a Ga DB backed by three N atoms near the interface of SiO2 with the polar faces of Al0.25Ga0.75N (0.6 Å into the Al0.25Ga0.75N from interface 1, the metal face, (0001), of Al0.25Ga0.75N against SiO2, total charge 0, reaction: among the atoms of Ga• + HCl, a step that breaks Ga-Cl, Ga-H, Ga-O and Cl-H and forms Al-Cl and O-H) was studied in DFT-r2SCAN (remark: one path at one site in one model; a more direct path may be much lower; may include a change elsewhere in the stack; not checked against measurements), where its forward reaction barrier equals 0.03 eV and its reverse energy barrier equals 0.96 eV.
Within HISS, an O vacancy near the interface of HfO2/SiO2 on Si(001) (model 2) (0.5 Å into the Si from interface 1, the upper (001) face of Si against SiO2, total charge 0, reaction: Si-Si + H2O → Si-OH + H-Si) (remark: one path at one site in one model; not checked against measurements) is found to have a forward reaction barrier of 1.53 eV, a reverse energy barrier of 1.85 eV and a reaction energy of -0.32 eV.
regular Ge–Ge bond near the Ge(001)/GeO2 interface (1.1 Å into the Ge from interface 1, total charge 0, reaction: Ge-Ge + HCl → Ge-Cl + H-Ge) was studied in HISS (remark: one path at one site in one model; may include a change elsewhere in the stack; not checked against measurements), where its forward reaction barrier equals 2.21 eV, its reverse energy barrier equals 0.76 eV and its reaction energy equals 1.45 eV.
an oxygen vacancy close to the Si(001)–SiO2 interface in structural model 3 (0.9 Å into the Si from interface 1, total charge 0, reaction: Si-Si + H2O → Si-OH + H-Si) was studied in HISS (remark: one path at one site in one model; the bonds that change differ from those named; the reactants have a lower arrangement; not checked against measurements), where its forward reaction barrier equals 0.30 eV and its reaction energy equals -1.31 eV.
Within HISS, a threefold-coordinated Ge atom bonded to three Si atoms near the interface of strain-relaxed Si0.75Ge0.25(001) with SiO2 (0.5 Å into the Si0.75Ge0.25 from interface 2, total charge 0, reaction: Ge• + HF → Ge-F + H) (remark: one path at one site in one model; the released atom ends up bonded, not free; not checked against measurements) is found to have a forward reaction barrier of 1.46 eV.
normal Si-O bond near the interface of a-Hf0.5Zr0.5O2 on a-SiO2 (1.5 Å into the amorphous SiO2 from interface 1, total charge 0, reaction: Si-O + H2 → Si-H + H-O) was studied in DFT-HSE06 (remark: one path at one site in one model; not checked against measurements), where its forward reaction barrier equals 0.70 eV, its reverse energy barrier equals 1.00 eV and its reaction energy equals -0.30 eV.
N_2O≡Si dangling bond near the Si(001)/Si4O5N2 interface (1.9 Å into the amorphous Si4O5N2 from interface 1, total charge 0, reaction: Si-F + H2O → Si-OH + HF) was studied in DFT-HSE06 (remark: one path at one site in one model; not checked against measurements), where its forward reaction barrier equals 2.01 eV, its reverse energy barrier equals 1.72 eV and its reaction energy equals 0.29 eV.
Within HISS, a regular Si-O bond near the interface of HfO2 on Si(001) (0.4 Å into the Si from interface 1, the upper (001) face of Si against HfO2, total charge 0, reaction: Si-O + H2 → Si-H + H-O) (remark: one path at one site in one model; not checked against measurements) is found to have a forward reaction barrier of 2.27 eV, a reverse energy barrier of 0.20 eV and a reaction energy of 2.07 eV.
a regular Si-Ge bond near the interface of SiO2 on Ge(001) (0.2 Å into the amorphous SiO2 from interface 2, total charge 0, reaction: Si-Ge + H2O → Si-OH + H-Ge) was studied in DFT-r2SCAN (remark: one path at one site in one model; not checked against measurements), where its forward reaction barrier equals 0.96 eV, its reverse energy barrier equals 1.01 eV and its reaction energy equals -0.06 eV.
Within RPBE, near-interface V_O, SiO2 on Si-strained Si0.5Ge0.5(001) (0.9 Å into the Si0.5Ge0.5 from interface 1, total charge 0, reaction: Si-Si + HCl → Si-Cl + H-Si) (remark: one path at one site in one model; not checked against measurements) is found to have a forward reaction barrier of 0.60 eV, a reverse energy barrier of 1.63 eV and a reaction energy of -1.04 eV.
Within HISS, an O dangling bond backed by one Al near the amorphous Al2O3/monolayer WSe2 interface (1.1 Å into the amorphous Al2O3 from interface 2, total charge 0, reaction: O-H → bare O + H on a nearby anion) (remark: one path at one site in one model; not checked against measurements) is found to have a forward reaction barrier of 1.05 eV, a reverse energy barrier of 0.22 eV and a reaction energy of 0.83 eV.
Within r2SCAN+rVV10, a Ge dangling bond (backed by three Ge) near the interface of Al2O3 on Ge(001) (0.7 Å into the Ge from interface 1, the upper (001) face of Ge against Al2O3, total charge 0, reaction: Ge• + NH3 → Ge-NH2 + H) (remark: one path at one site in one model; the bonds that change differ from those named; the released atom ends up bonded, not free; a carrier stays in the bands, so the reacting atoms have another charge; not checked against measurements) is found to have a forward reaction barrier of 1.28 eV, a reverse energy barrier of 1.67 eV and a reaction energy of -0.39 eV.
a single O vacancy in the near-interface region of an amorphous SiO2/(-201)-oriented β-Ga2O3 structure (5.1 Å into the amorphous SiO2 from interface 1, total charge 0, reaction: Si-Si + a free H atom → Si• + H-Si, or a bridge of H) was studied in RPBE (remark: one path at one site in one model; the start is hardly a minimum; not checked against measurements), where its forward reaction barrier equals 0.00 eV and its reaction energy equals -1.19 eV.
Within DFT-r2SCAN, a Ga dangling bond (backed by three As) near the interface of HfO2 on GaAs(110) (1.0 Å into the GaAs from interface 2, the lower (110) face of GaAs against HfO2, total charge 0, reaction: Ga• + H2O → Ga-OH + H) (remark: one path at one site in one model; the released atom ends up bonded, not free; the reactants have a lower arrangement; not checked against measurements) is found to have a forward reaction barrier of 0.41 eV and a reaction energy of -0.46 eV.
Within DFT-r2SCAN, near-interface oxygen vacancy in a-Al2O3/a-SiO2 (6.1 Å into the amorphous SiO2 from interface 1, total charge +1, reaction: among the atoms of Si-H-Si, a step that breaks Si-H and forms O-H) (remark: one path at one site in one model; a more direct path may be much lower; may include a change elsewhere in the stack; more than one step, with one saddle converged; not checked against measurements) is found to have a forward reaction barrier of 3.19 eV and a reverse energy barrier of 1.00 eV.
Within DFT-r2SCAN, near-interface oxygen vacancy in a-Al2O3/a-InGa3Zn2O8 (2.3 Å into the amorphous InGa3Zn2O8 from interface 2, total charge 0, reaction: the O vacancy + H2 → 2 H on its cations) (remark: one path at one site in one model; only one step of a longer route, starting from an intermediate; not checked against measurements) is found to have a forward reaction barrier of 0.44 eV, a reverse energy barrier of 1.35 eV and a reaction energy of -0.91 eV.